Simulation summary

Compound & System & Theory & Remark & Result \\
\hline
Cl on O's site in amorphous In-Ga-Zn oxide (In:Ga:Zn = 1:3:6) & Fermi level at the conduction band minimum, against ½Cl2 and ½O2 & HSE06 (relaxed in HSE06) & a learned potential made the glass; not checked against measurements & formation energy standard deviation among defect sites, charge +1 0.74 eV \\
interstitial F in amorphous InGaZnO4 of low density (5.24 g/cm³) & Fermi level at the conduction band minimum, against ½F2 & HSE06 (relaxed in HSE06) & a learned potential made the glass; not checked against measurements & formation energy standard deviation among defect sites, charge -1 0.26 eV \\
an O vacancy holding one H in amorphous In-Ga-Zn oxide (In:Ga:Zn = 5:1:3) & Fermi level at the conduction band minimum, against ½O2 and ½H2 & DD-PBE0 & a learned potential made the glass; not checked against measurements & formation energy standard deviation among defect sites, charge +1 0.37 eV \\
single H substituting for one O in amorphous In–Zn oxide of composition In:Zn = 1:3 & E$_F$ = E$_C$, with ½O$_2$ and ½H$_2$ as reference states & r2SCAN & a learned potential made the glass; not checked against measurements & formation energy standard deviation among defect sites, charge +1 0.35 eV \\
interstitial F in amorphous In2O3 & Fermi level at the conduction band minimum, against ½F2 & HISS & a learned potential made the glass; not checked against measurements & formation energy standard deviation among defect sites, charge -1 0.38 eV \\
O vacancy with two H inside, in amorphous InGaO (cation ratio In:Ga = 2:1) & E$_F$ = E$_C$, with ½O$_2$ and ½H$_2$ as reference states & HISS & a learned potential made the glass; not checked against measurements & formation energy standard deviation among defect sites, charge +2 0.41 eV; formation energy standard deviation among defect sites, charge 0 0.22 eV \\
Cl_O in amorphous In-Ga-Zn-O (In:Ga:Zn = 3:2:1) & E$_F$ = E$_C$, with ½Cl$_2$ and ½O$_2$ as reference states & HSE06 (relaxed in HSE06) & a learned potential made the glass; not checked against measurements & formation energy standard deviation among defect sites, charge +1 0.63 eV \\
O vacancy with two H inside, in amorphous GaZnO (cation ratio Ga:Zn = 1:1) & E$_F$ = E$_C$, with ½O$_2$ and ½H$_2$ as reference states & HISS & a learned potential made the glass; not checked against measurements & formation energy standard deviation among defect sites, charge +2 0.58 eV; formation energy standard deviation among defect sites, charge 0 0.46 eV \\